At the r2SCAN level, one additional Zn atom in an amorphous borosilicate network with four B atoms per 15 Si atoms (charge state q = +2, lowest-energy site per supercell, averaged over supercells) (remark: this method missed its lab check; the glass is a bond-switching model) shows a distance from Zn to its nearest atom of 1.99 Å.

According to harmonic transition-state theory on optB88-vdW//rev-vdW-DF2, Ru(CH2CHCH2)(CH2CHCH)(a) → Ru(CH2CHCH2)(a) + CH2CHCH(a) on the ruthenium (0001) surface (remark: the same calculation in rev-vdW-DF2 missed its lab check on barriers) has a log10 of the forward rate constant in s⁻¹ (200 °C) of 8.4, a log10 of the forward rate constant in s⁻¹ (300 °C) of 9.4, a log10 of the forward rate constant in s⁻¹ (400 °C) of 10.1 and a log10 of the backward rate constant in s⁻¹ (300 °C, per site at unit coverages) of 9.9.

According to r2SCAN ΔSCF, sulfur at the silicon position in zinc-blende SiGe (an ordered alloy, charge +2, atom: Ge with 3 Si at 2.41 Å and 1 S at 2.51 Å, 2.5 Å from the defect) (remark: such values missed their lab check; one k-point can split like atoms by about 0.3 eV) has an initial-state part of the Ge 2p shift (relative to the perfect crystal) of 1.23 eV.

At the scalar-relativistic CCSD(T) level, an isolated pair of neutral Sr and In atoms (lowest electronic state found, head-on collision, by centre-of-mass energy) (remark: not checked against measurements) shows a distance of closest approach (at 1000 eV) of 0.689 Å and a distance of closest approach (at 3000 eV) of 0.4837 Å.

According to rev-vdW-DF2, Al(Me-amd)(CH3) adsorbed on Al-terminated θ-CuAl2(001) precovered with 8.2 N per nm² (1.46 nm² cell, Me-amd: N,N'-dimethylacetamidinate) (remark: this method missed its lab check on clean surfaces; the surface itself rearranges; the search may have missed a lower arrangement of the layer; may include a further rebuilding of the surface; it binds differently on the clean surface) has a change in adsorption energy from the clean surface (positive if weaker) of -0.82 eV.

At the r2SCAN+rVV10 level, monoclinic (P21/c) ZrO2 with Ge on 6.25% of the cation sites, with the dopants filling adjacent cation planes in turn, normal to the polar phase's b axis (stress-free, Zr30Ge2O64 cell) shows a mean Bader charge of Ge of 2.52 e, a mean Bader charge of Zr of 2.68 e and a mean Bader charge of O of -1.34 e.

At the rev-vdW-DF2 level, the reaction Al(C2H5)2(acac)* → Al(C2H5)(acac)* + C2H5* on Al-terminated RuAl(100) (acac: acetylacetonate) (remark: this method missed its lab check) shows an activation barrier from the adsorbed reactant of 0.53 eV and an energy of the transition state relative to the gas-phase reactant of -2.19 eV.

According to r2SCAN+rVV10, the reaction GeH4(g) → GeH3* + H* (dissociative adsorption; GeH3 goes to the Sn atom and H to the Ge atom) at neighbouring atoms of two dimers in one row (bare Ge and bare Sn) on clean Ge(001)-2×1 (2.56 nm² cell) (remark: this method missed its lab check on barriers) has an activation barrier (from the adsorbed state) of 0.71 eV, a transition-state energy (relative to the separated reactants) of 0.32 eV, a reverse barrier of 1.46 eV and an overall barrier (largest rise from any state to a later one) of 0.71 eV.

According to transition-state theory on r2SCAN+rVV10, a lone Ar atom on a substrate-free monolayer of hexagonal BN with one vacant N site (the relaxed defect's two sides differ, and one is called the upper) (remark: not checked against measurements; rough, by a factor of ten or more; no tunnelling) has a log10 of the rate of crossing the barrier through the sheet in s⁻¹ (per opening, from the gas at 1 bar, 25 °C) of -138.0, a log10 of the prefactor for crossing the barrier through the sheet in s⁻¹ (per opening, from the gas at 1 bar, 25 °C) of 5.4, a log10 of the rate of crossing the barrier through the sheet in s⁻¹ (per opening, from the gas at 1 bar, 400 °C) of -57.9 and a log10 of the prefactor for crossing the barrier through the sheet in s⁻¹ (per opening, from the gas at 1 bar, 400 °C) of 5.6.

At the r2SCAN level, an In atom (bonded to 6 O; 3.47 Å from the defect) at an O vacancy holding one H (charge +1; as H on metal; the missing O was bonded to 2 Ga and 1 Zn; nearest metals Ga at 1.7 Å, Zn at 1.9 Å, Ga at 2.1 Å, Ga at 2.9 Å and In at 3.5 Å) in amorphous In-Ga-Zn oxide (In:Ga:Zn = 1:3:2) (remark: such values missed their lab check, which had only other elements; a learned potential made the glass) shows a quadrupole coupling C_Q of ¹¹⁵In of 306 MHz and a field-gradient asymmetry η of 0.74.

At the harmonic transition-state theory on optB88-vdW//rev-vdW-DF2 level, the reaction Ti(NH2)Br2* → TiBr2* + NH2* on N/Ti-terminated TiN(100) (remark: the same calculation in rev-vdW-DF2 missed its lab check on barriers) shows a log10 of the forward rate constant in s⁻¹ (200 °C) of -1.4, a log10 of the forward rate constant in s⁻¹ (300 °C) of 1.0, a log10 of the forward rate constant in s⁻¹ (400 °C) of 2.8 and a log10 of the backward rate constant in s⁻¹ (300 °C, per site at unit coverages) of 10.2.

According to r2SCAN, the non-dissociated 60° dislocation in zinc sulphide (F-43m, cubic) (Burgers vector 1/2⟨110⟩, line along ⟨110⟩, glide plane (111), core structure: glide set, with a 5/7 ring and a single period, dipole array with cores 19 Å apart) (remark: not checked against measurements; depends a little on where the elastic correction puts the line) has a core energy (core radius b, mean of the S and Zn cores) of 0.574 eV/Å.

According to a mean-field microkinetic model on rev-vdW-DF2 (worse than guessing on published processes), Rh thermal ALD on Rh(111) with Rh(Me-amd)(CO)2 precursor and B2H6 co-reactant (doses: 10 Pa for 2 s then 100 Pa for 10 s, with 5 s purges, Me-amd: N,N'-dimethylacetamidinate) (remark: this model missed its lab check; the model has no sink for the precursor's carbon, so any that stays limits growth; saturation is unsure, as dense layers rebuild the surface; no growth of Rh, with solid B favoured; that may be false, as this functional puts deposition too far uphill) has a net Rh growth per cycle (200 °C) of 0.011 atoms/nm².

At the r2SCAN+rVV10 level, the etch step F2(g) → F (on a further Si) + F (on its neighbour Si), with the surface's Si-Si and Si-Si parted (the first reaction of F2 near the Si-Si back bond of (*Si)2(*SiH)SiH) on Si(100)-(2×1), with one H on each dimer atom (1.18 nm² cell) (remark: this method missed its lab check on barriers; another bond may react more easily; no saddle was found) shows an activation barrier (from the start of the path) of 0.00 eV.

At the r2SCAN on r2SCAN+rVV10 geometries level, a C atom (in C2H3O2; bonded to 2 O and C) of reacted acetic acid (split into C2H3O2 (on In) and H (on O)) on clean (111) facet of bixbyite-structured In2O3 (adsorption density 0.56 nm⁻²) (remark: other products may be lower) shows a Bader charge of C (ground state) of 1.64 e.

At the PBEsol level, gallium(III) arsenide (F-43m, cubic) (under (110)[001] shear, all other stress components relaxed) (remark: the same calculation in r2SCAN missed its lab check; the crystal gives way abruptly) shows an ideal shear strength (first peak of the true stress) of 12.4 GPa.

At the r2SCAN+rVV10 level, CO substituting for Se in freestanding monolayer 2H-MoSe2 (remark: a lower bound, as the guest's own compounds aren't counted; not checked against measurements) shows a formation energy when neutral (Mo-rich, with C from graphite and O from O2 gas) of -0.18 eV and a formation energy when neutral (Se-rich, with C from graphite and O from O2 gas) of 0.84 eV.

According to PBEsol, interstitial F in wurtzite ZnO (P63mc) (in the lowest form on its migration path) (remark: a rival form or path lies close; not checked against measurements) has a lowest principal value of the elastic dipole (positive if it expands the crystal) (charge -1, Fermi level at the valence band top) of 5.1 eV, a middle principal value of the elastic dipole (positive if it expands the crystal) (charge -1, Fermi level at the valence band top) of 5.2 eV and a highest principal value of the elastic dipole (positive if it expands the crystal) (charge -1, Fermi level at the valence band top) of 5.2 eV.

At the optB88-vdW//rev-vdW-DF2 level, *CH3CH2CH2CH2 → *CH3CH2CH2CH + *H on the Ni/Si-terminated NiSi(111) facet (remark: not checked against measurements) shows a reaction energy (each species adsorbed separately) of 0.14 eV.

According to HSE06, oxygen in an interstitial position in β-silicon nitride has a distance from the O atom to its nearest neighbour, N (charge +2) of 1.42 Å, a distance from the O atom to its nearest neighbour, N (charge +1) of 1.29 Å, a distance from the O atom to its nearest neighbour, N (charge 0) of 1.50 Å and a distance from the O atom to its nearest neighbour, Si (charge -2) of 1.75 Å.

According to r2SCAN + Landauer transport, the hcp Ru(0001) / 3 atomic planes of N-terminated rock-salt TiN(111) / CsCl-type RuAl(110) junction (layers given from bottom to top, coincidence supercell of 12:10:6 surface cells, strain ≤ 3.8%, close-packed directions rotated by 27° then 21° from one crystal to the next) (remark: this method missed its lab check on sharp joins of pure metals; an idealized interface; it has moments that may be an artifact) has a specific resistance of 3.37 fΩ m², a mean electron reflection probability (incident from the lower Ru) of 85.2 %, a mean electron reflection probability (incident from the upper RuAl) of 81.7 % and a Landauer conductance per area of 0.2476 ×10¹⁵ S/m².

At the HSE06 level, nitrogen in an interstitial position in monoclinic zirconium dioxide (energetically preferred configuration in each charge state) (remark: the supercell may bias an open shell's anisotropy; not checked against measurements) shows a change in formation energy at a hydrostatic volume change of -1.5% (charge +2, Fermi level at the valence band top) of 85 meV, a change in formation energy at a hydrostatic volume change of +1.5% (charge +2, Fermi level at the valence band top) of -115 meV, a change in formation energy at -2% biaxial strain in the (001) plane (charge +2, Fermi level at the valence band top) of 142 meV, a change in formation energy at +2% biaxial strain in the (001) plane (charge +2, Fermi level at the valence band top) of -204 meV, a change in formation energy at -1% strain under uniaxial stress along [100] (charge +2, Fermi level at the valence band top) of -12 meV and a change in formation energy at +1% strain under uniaxial stress along [100] (charge +2, Fermi level at the valence band top) of 6 meV.

At the ωB97M-V//ωB97X-D3(BJ) level, gaseous Zr(OtBu)⁻ (anion of: (tert-butoxo)zirconium) shows a ground-state spin multiplicity of 3.

At the RPBE ΔSCF on r2SCAN+rVV10 geometries level, an S atom (in C2H5S; bonded to C, and to 3 Mo of the surface) of the adsorbed product of the step EtSH → SEt* + H* (EtSH dissociates at a bond to H) on bare Mo(110) (coverage 0.89 per nm²) (remark: not checked against measurements; the product may have lower forms) shows a core-level S 2p3/2 binding-energy shift (relative to S bonded to H and C in gaseous EtSH, after adding the adsorbate-free surface's work function) of -1.92 eV.

At the PBE0-D3(BJ)//ωB97X-D3(BJ) level, the gas-phase dissociative electron attachment e⁻ + ZnMe(SiCl3) → Zn(SiCl3)⁻ + CH3 (remark: not checked against measurements) shows a thermochemical threshold energy at 0 K of 0.60 eV.

According to ωB97M-V//r2SCAN+rVV10, GeH4 adsorbed on Si-CH3-terminated a-SiO2 (4.1 Si-CH3 nm⁻²) (associative (non-dissociative) adsorption at 0.69 nm⁻²) (remark: not checked against measurements; one small patch, and a learned potential made the glass) has an adsorption energy (negative if bound) of -0.35 eV.

At the r2SCAN+rVV10 on rescaled r2SCAN geometries level, B bound to the Al vacancy in rhodium aluminide (Pm-3m, cubic) (remark: not checked against measurements) shows a log10 of the vacancies per host atom needed to trap half of the B (100 °C) of -42.1, a log10 of the vacancies per host atom needed to trap half of the B (400 °C) of -23.9 and a log10 of the vacancies per host atom needed to trap half of the B (800 °C) of -15.5.

According to RPBE//r2SCAN+rVV10, the reaction NH3(g) → N(surface) + 3/2 H2(g) on NiAl(110) slab, initially bare, with N surface coverage of 8.7 atoms per square nanometre (simulation cell with a 0.92 nm² cross-section parallel to the surface) (remark: r2SCAN+rVV10 missed its lab check; a rebuilt layer, which a real surface needn't reach; r2SCAN+rVV10's magnetism here may be an artefact; this coverage is unstable against its neighbours, or a lower structure was missed) has a mean reaction energy (from zero up to this coverage) of 0.97 eV.

At the r2SCAN+rVV10 level, a short-circuited thin-film capacitor of (001)-oriented P4mm KNbO3 contacted by the SrO planes of two SrVO3(001) electrodes (17 cation planes thick, ending in NbO2, cubic perovskite SrVO3 strained to fit the film, abrupt single-domain model, planes counted from the interface that the polarization points away from) (remark: not checked against measurements) shows a mean cation Bader charge in cation plane 13 of 2.82 e, a mean cation Bader charge in cation plane 14 of 0.83 e, a mean cation Bader charge in cation plane 15 of 2.82 e, a mean cation Bader charge in cation plane 16 of 0.83 e and a mean cation Bader charge in cation plane 17 of 2.77 e.

According to r2SCAN-D4/SMD//B3LYP-D4, the aqueous cleavage of the Si-O bond of SiF-O at a corner of the cage Si4O6, whose other corners bear H (a cluster model of SiO2) by HF with H3O⁺ (associative mechanism, 3 additional explicit waters, preformed etchant complex at 1 mol/L) (remark: this method missed its lab check; in ωB97M-V/SMD it lies below a neighboring minimum, so is no barrier from that side) has a Gibbs energy of the second transition state relative to the separated reactants (Si-O breaks and H transfer, 25 °C) of 19.0 kJ/mol.

At the r2SCAN level, an O atom (bonded to 1 In, 2 Ga and 1 Zn at 1.97 to 2.20 Å) in InGaZnO4 with an amorphous structure (undefected host, quenched structure no. 3) (remark: such values missed their lab check; a learned potential made the glass) shows a quadrupole coupling C_Q of ¹⁷O of 1.93 MHz and a field-gradient asymmetry η of 0.80.

At the HSE06 on r2SCAN geometries level, an O atom (bonded to 3 In; 2.59 Å from the defect) at an O vacancy (charge +2; the missing O was bonded to 3 In and 1 Ga; nearest metals In at 2.2 Å, In at 2.4 Å, Ga at 2.6 Å, In at 2.8 Å and In at 3.8 Å) in amorphous oxide with a metal composition of In:Ga:Zn = 4:1:1 (remark: such values missed their lab check; a learned potential made the glass; the sign means little, as η is near 1) shows a quadrupole coupling C_Q of ¹⁷O of 5.29 MHz.